Calculated properties

According to r²SCAN+SOC, a neutral Pt-on-Mo antisite in W2Mo2Ir3Pt [Pmm2] (32-atom cell, from the pure elements) (remark: doubtful: it includes the strain energy of another functional's geometry) has a formation energy of 0.48 eV.